Computed values

| Formula | Space group | Method | Remark | Result |
|---|---|---|---|---|
| Ba2ThS6 | P42/nmc, tetragonal | r²SCAN+rVV10 with independent particles and HSE06's gap, where absorption reaches 1 per μm | by direct transitions alone, 0.37 eV above the indirect gap | photon energy at which absorption reaches 1 per μm 2.65 eV |
| Na2InSn | P-6m2, hexagonal | r²SCAN+rVV10, for the best-conducting or the mean polarisation | - | energy of the lowest plasmon for the best-conducting or the mean polarisation 10.64 eV |